Calculated properties

Crystal & Case & Method & γ$_{surf}$ [J/m2] \\
\hline
WAlB MAB phase & (100)-oriented surface, top layer WAlB, then WAlB & r2SCAN & 3.1 \\